alpha-aluminum oxide (space group R-3c), Ga_{Al}–Zn_{Al} center, charge 0, spin 1/2, about C1 symmetry, nucleus: O with 4 Al at 1.87 to 2.01 Å, 2.52 Å from the atom with the most spin | HSE06 (remark: HSE06, which gave the structure, may spread the hole too far) | p-orbital spin population in the atom's PAW sphere: 0.096 electrons